DFT results

compound, symmetry, functional, result
Sn3GeO5, P21, DFT (r2SCAN), Sn-projected mean phonon frequency 121 cm⁻¹; Ge-projected mean phonon frequency 287 cm⁻¹; O-projected mean phonon frequency 400 cm⁻¹
Cu2MnSiTe4, I-42m, r2SCAN+rVV10, Cu-projected mean phonon frequency 129 cm⁻¹; Mn-projected mean phonon frequency 153 cm⁻¹; Si-projected mean phonon frequency 311 cm⁻¹; Te-projected mean phonon frequency 115 cm⁻¹
LaFeSi₂, "Cmcm, orthorhombic", DFT (r2SCAN), La-projected mean phonon frequency 118 cm⁻¹; Fe-projected mean phonon frequency 193 cm⁻¹; Si-projected mean phonon frequency 268 cm⁻¹
Li4FeSbO6, C2, r2SCAN+U, Li-projected mean phonon frequency 326 cm⁻¹; Fe-projected mean phonon frequency 257 cm⁻¹; Sb-projected mean phonon frequency 240 cm⁻¹; O-projected mean phonon frequency 435 cm⁻¹
Bi2Sn2Te5, P-3m1, r2SCAN+rVV10, Bi-projected mean phonon frequency 67 cm⁻¹; Sn-projected mean phonon frequency 92 cm⁻¹; Te-projected mean phonon frequency 90 cm⁻¹
MnZr₄(PO₄)₆, "R3̄, rhombohedral", r2SCAN+U, Mn-projected mean phonon frequency 138 cm⁻¹; Zr-projected mean phonon frequency 235 cm⁻¹; P-projected mean phonon frequency 654 cm⁻¹; O-projected mean phonon frequency 502 cm⁻¹
Rb₂MnCl₆, "Fm3̄m, cubic", r2SCAN+U+rVV10, Rb-projected mean phonon frequency 71 cm⁻¹; Mn-projected mean phonon frequency 256 cm⁻¹; Cl-projected mean phonon frequency 170 cm⁻¹
rocksalt LaSb, -, r2SCAN+rVV10, La-projected mean phonon frequency 103 cm⁻¹; Sb-projected mean phonon frequency 106 cm⁻¹